Simulation summary

| Formula | Space group | Theory | Remark | Theoretical band gap Eg [eV] |
|---|---|---|---|---|
| Pb2TcBr8 | C2/m | HSE06 | - | 2.22 |
| KBiF6 | Ia-3 | HSE06 | - | 5.40 |
| Y2Ag3BiS6 | C2/m | HSE06 | - | 1.92 |
| NaNdP4O12 | P21/c | HSE06 | 4f levels left out | 7.68 |